First-principles data

Compound	Space group	Case	Functional	Result
NaLaRu2O6	Amm2	(001) biaxial strain, ε = +3%	PBE	lattice parameter along the a axis 7.627 Å; unit-cell edge length b 3.328 Å; unit cell dimension c 9.706 Å; mass density 6.201 g/cm^3; average nearest-neighbor distance 2.110 Å; shortest O–neighbor distance in the first coordination shell 1.893 Å
NbMoCu3Al3	Pm	-	PET-MAD-S 1.6 (machine-learned potential)	min. optical phonon freq. at Γ (imag. as negative) 81.85 cm^-1
GeSi2O6	C222	uniaxial strain ∥ [001]: +1%	PBE0	computed energy gap 7.38 eV
FeTaO4	F222	-	MACE-MPA-0 (machine-learned potential)	G_VRH 61.86 GPa; VRH Young's modulus 165.2 GPa; maximum phonon frequency at Γ (simulation cell) 853.5 cm^-1; Voigt-Reuss-Hill Poisson ratio ν_VRH 0.335; v_L (polycrystal) 6.210 km/s; speed of sound (shear waves, polycrystal) 3.091 km/s
PbCdBr4	-	2D sheet, both in-plane lattice constants changed by +0.5%	GLLB-SC	electron effective mass m* 0.64 m0
MgZn2Te3	Imm2	-	PBEsol	reciprocal of the direction-averaged inverse hole effective mass 0.248 m0
LiCaGa	P-6m2	-2.4% biaxial strain in the (0001) plane	PET-OMat-S (machine-learned potential)	atomic volume 23.1 Å3/atom
TiVSi4	F222	(100) biaxial strain, ε = -2%	PBE	atomic volume 13.1 Å3/atom
ScGaAl2O6	R3	-	MACE-MPA-0+D3(BJ) (machine-learned potential)	C44 97.45 GPa; Voigt-Reuss-Hill Poisson ratio ν_VRH 0.289; v_L (polycrystal) 8.733 km/s; speed of sound (shear waves, polycrystal) 4.758 km/s; Debye temperature from elastic wave velocities 743.2 K
CaTaPd4P4	C2/m	-	PBEsol	computed energy gap 0.00 eV
Ge3SiO8	P2	+0.5% biaxial strain in the (001) plane	rigid-ion Morse (force field)	strain energy 0.471 meV per atom; ⟨σ_∥⟩ (tension positive) 1.640 GPa
BSb	P-6m2	-	rev-vdW-DF2	mass density 4.803 g/cm^3; average nearest-neighbor distance 2.156 Å; lattice parameter along the a axis 3.735 Å; unit cell dimension c 7.587 Å; average Sb-site bond length (3 nearest neighbors) 2.156 Å